RPBE gives MnP-type NiSi with Sn substituted on Ni sites at the (110) twin boundary (one impurity atom per 0.68 nm²) (remark: not checked against measurements) a ΔE_seg for the lowest-energy segregation site, bulk NiSi substitutional reference (negative = attractive) of -0.75 eV.